Computed values

HSE06 predicts that substitutional S on the N site at the Al0.25Ga0.75N/GaN(0001) interface (2.85×10¹⁴ per cm²) has an energy of segregation to the interface from within GaN of -0.03 eV, an energy of segregation to the interface from within Al0.25Ga0.75N of -0.12 eV and a partition energy E_part (in Al0.25Ga0.75N − in GaN) of 0.10 eV.